{"compound": "rhombohedral ordered Mg0.5Cd0.5Br2", "space_group": "R-3m", "method": "r2SCAN+rVV10", "average volume per atom [Å^3/atom]": 28}
{"compound": "Pa3Te", "space_group": "Pm-3m", "method": "r2SCAN", "average volume per atom [Å^3/atom]": 24}